Simulation summary

With DFT (r2SCAN), we obtain for HfWAl6 (P4/mmm) a mean Bader effective charge QB of Hf of 0.60 e, a mean Bader effective charge QB of W of -3.32 e and a mean Bader effective charge QB of Al of 0.45 e.

Calculations on Am2Nb2O7 (Cmc21) with DFT (r2SCAN) yield a number of electrons in occupied 6d states per Am atom of 0.9, a band center ε_6d − EF of occupied Am states of -5.94 eV, a number of electrons in occupied 5f states per Am atom of 6.6, a band center ε_5f − EF of occupied Am states of -0.62 eV, a number of electrons in occupied 4d states per Nb atom of 2.7 and a band center ε_4d − EF of occupied Nb states of -6.35 eV.

Calculations on CrH2 (I4/mmm) with DFT (r2SCAN) yield a d ln M/d ln V of 0.75 and a bulk modulus of 100 GPa.

With r2SCAN+U, we obtain for manganous phosphate (#14) an electron band mass of 0.47 m_e.

With DFT (r2SCAN), we obtain for Ca2UN3 (#71) an electron DOS mass mde of 2.1 m_e, an effective density of states in the conduction band at room temperature of 7.4e+19 cm^-3, an energy separation to the next conduction band of the same spin of 0.32 eV, a hole effective mass of 14 m_e, a density of states effective mass of holes of 12 m_e and a VB effective density of states at room temperature of 1.1e+21 cm^-3.

Calculations on K4Cu3(HAsO4)2(AsO4)2 (#14) with DFT (r2SCAN) yield an electron DOS mass mde of 14 m_e, an effective density of states in the conduction band at room temperature of 1.3e+21 cm^-3, an energy separation to the next conduction band of the same spin of 0.04 eV, a hole effective mass of 37 m_e, a density of states effective mass of holes of 12 m_e and a VB effective density of states at room temperature of 1.1e+21 cm^-3.

With r2SCAN+rVV10, we obtain for ordered K0.5Na0.5BCl4 (#148) a hull distance of 0.0 meV per atom, an energy of cohesion of 3.64 eV atom⁻¹ and a density ρ of 2.23 g/cc.

With DFT (r2SCAN), we obtain for CaAs2 (Pnma) an average Bader volume of Ca of 14.0 Å^3 and an average Bader volume of As of 27.7 Å^3.

With r2SCAN+rVV10, we obtain for C14H9CuN6S (#40) a number of electrons in occupied 1s states per H atom of 0.6, a mean energy of the filled hydrogen 1s states measured from the valence band edge of -7.17 eV, a number of electrons in occupied 3p states per S atom of 4.4 and a mean energy of the filled sulfur 3p states measured from the valence band edge of -3.46 eV.

With DFT (r2SCAN), we obtain for SrRh2Ga2 (Fddd) an absorptive part of the interband relative permittivity at 0.5 eV of 80, an absorptive part of the interband relative permittivity at 0.75 eV of 46, an absorptive part of the interband relative permittivity at 1 eV of 27, an absorptive part of the interband relative permittivity at 1.25 eV of 24, an absorptive part of the interband relative permittivity at 1.5 eV of 27 and an absorptive part of the interband relative permittivity at 2 eV of 16.

Calculations on Ti2Au8Zn (#12) with DFT (r2SCAN) yield an average interband ε₂ between 800 and 2500 nm of 36.

With DFT (r2SCAN), we obtain for 99Ru Mössbauer spectroscopy of RuPd4Pt5 (#123) a δIS (Ru, rel. to Ru metal) of -0.24 mm/s, a Ru quadrupole coupling constant of -0.08 mm/s, an EFG tensor eigenvalue Vzz for Ru of -1.04 ×10²¹ V/m² and a Ru-site field-gradient asymmetry parameter of 0.00.